Ir2PtPd2Ni3Si4 (No. 6) by GGA-PBE → nearest-neighbor distance averaged over Pt atoms 2.470 Å, nearest-neighbor distance averaged over Ir atoms 2.392 Å